| crystal | symmetry | functional | formation energy [eV per atom] |
|---|---|---|---|
| HfGe5N8 | I-4 | GGA-PBE | -0.13 |
| Ti₂ZrHfO₈ | Cmm2 | GGA-PBE | -3.19 |